Computed values

PBEsol run on CLaO4Rb (No. 187), (0001) surface plane finished: surface energy = 0.60 J/m²
r2SCAN run on B36LuV17 (No. 191), (10-13) surface plane finished: surface energy = 2.73 J/m²
r2SCAN run on YScRu2 (Fm-3m), (111) surface finished: surface energy = 1.91 J/m²
r²SCAN+rVV10 run on CdCs2Te2 (No. 72), (110) surface plane finished: surface energy = 0.22 J/m²